Calculated properties

compound  method  remark  result
single Pd adatom on suspended graphene with a Stone–Wales (55-77) defect  rev-vdW-DF2 on r2SCAN+rVV10 geometries  not checked against measurements; the highest hop lies on one face, not in the crossing; assumes that the spin changes freely  activation energy for penetration of the sheet from the site where it lands 4.66 eV
one Ti atom on free-standing monolayer 1H-WSe2 with two neighbouring Se vacancies in the upper face  RPBE on r2SCAN+rVV10 geometries  not checked against measurements; the top is a crossing of two electronic states  E_a for penetration of the sheet from above, from the landing site 3.45 eV; permeation barrier through the sheet from the lower side, relative to the adsorption site where the atom lands 0.56 eV
single Bi adatom on suspended graphene with a tetravacancy made by removing one C atom and its three neighbours, each of its 6 edge atoms terminated by one H  r2SCAN+rVV10  not checked against measurements  activation energy for penetration of the sheet from the site where it lands 1.32 eV; energy barrier for passing through the monolayer from its lowest-energy site 1.42 eV
Cs (single atom) / free-standing pristine 1L 1T-HfSe₂  rev-vdW-DF2 on r2SCAN+rVV10 geometries  not checked against measurements; may not be converged  activation energy for penetration of the sheet from the site where it lands 6.97 eV
single Ti atom on suspended monolayer h-BN with a six-atom nanopore (one ring missing), 6 rim atoms each saturated by one H  r2SCAN+rVV10  not checked against measurements; an electronic state is unsure; assumes that the spin changes freely  activation energy for penetration of the sheet from the site where it lands 0.64 eV
single Ni atom on freestanding monolayer 1H-WSe₂ with a V_W defect  RPBE on r2SCAN+rVV10 geometries  not checked against measurements; the saddle is unconfirmed; assumes that the spin changes freely; leaving the opening costs more  E_a for penetration of the sheet from above, from the landing site 0.35 eV; permeation barrier through the sheet from the lower side, relative to the adsorption site where the atom lands 0.35 eV
Cr (single atom) / free-standing pristine 1L 1T-PtS₂  HSE06+rVV10 on r2SCAN+rVV10 geometries  not checked against measurements; a trap on the path costs more to leave; assumes that the spin changes freely  activation energy for penetration of the sheet from the site where it lands 2.09 eV
1H-MoSe₂ monolayer, free-standing, with one top-side Se point vacancy and one Li atom  rev-vdW-DF2 on r2SCAN+rVV10 geometries  not checked against measurements; the top is a crossing of two electronic states  E_a for penetration of the sheet from above, from the landing site 3.79 eV; permeation barrier through the sheet from the lower side, relative to the adsorption site where the atom lands 3.42 eV
1H-MoSe₂ monolayer, free-standing, with one top-side Se point vacancy and one Mg atom  RPBE on r2SCAN+rVV10 geometries  not checked against measurements; assumes that the spin changes freely  E_a for penetration of the sheet from above, from the landing site 4.19 eV; permeation barrier through the sheet from the lower side, relative to the adsorption site where the atom lands 3.07 eV
one Mn atom adsorbed on 4% biaxially tensile-strained free-standing pristine graphene  rev-vdW-DF2 on r2SCAN+rVV10 geometries  not checked against measurements; assumes that the spin changes freely  activation energy for penetration of the sheet from the site where it lands 5.13 eV
one Pt atom on free-standing monolayer 1H-WSe2 with one Se vacancy in the upper face  HSE06+rVV10 on r2SCAN+rVV10 geometries  not checked against measurements  E_a for penetration of the sheet from above, from the landing site 5.11 eV; permeation barrier through the sheet from the lower side, relative to the adsorption site where the atom lands 1.68 eV
single Ag atom on free-standing graphene with a six-atom vacancy (one ring removed) whose 6 edge atoms are each terminated by one F  r2SCAN+rVV10  not checked against measurements  activation energy for penetration of the sheet from the site where it lands 1.88 eV
one palladium atom on an unsupported 1H-TaS₂ monolayer with a pair of sulfur vacancies stacked directly above one another in the two faces  RPBE on rev-vdW-DF2 geometries  not checked against measurements; leaving the opening costs more  activation energy for penetration of the sheet from the site where it lands 1.48 eV
single Al atom on S-deficient freestanding monolayer 1T-HfS₂, with a closest pair of S atoms removed from the top and bottom surfaces  r2SCAN+rVV10  not checked against measurements  activation energy for penetration of the sheet from the site where it lands 0.88 eV
lone Pb atom on free-standing defective graphene with a two-atom vacancy  r2SCAN+rVV10  not checked against measurements; a trap on the path costs more to leave; the highest hop lies on one face, not in the crossing; leaving the opening costs more  activation energy for penetration of the sheet from the site where it lands 0.34 eV
isolated Mo atom on substrate-free 1H-WS₂ single layer with two side-by-side through-thickness S divacancies  RPBE on r2SCAN+rVV10 geometries  not checked against measurements; leaving the opening costs more  activation energy for penetration of the sheet from the site where it lands 2.30 eV; energy barrier for passing through the monolayer from its lowest-energy site 2.44 eV